Calculated properties

Co-for-Al substitution at the Σ7 [-111] (321) symmetrical tilt GB of NiAl (CsCl prototype), 1.09 solute atoms/nm² by LDA + Landauer transport (remark: the same calculation in r2SCAN missed its lab check on pure metals' clean boundaries; what a magnetic solute adds depends strongly on the functional; may not be converged) -> specific resistance of one spin channel alone (spin up) 1.39 fΩ m², specific resistance of one spin channel alone (spin down) 1.61 fΩ m²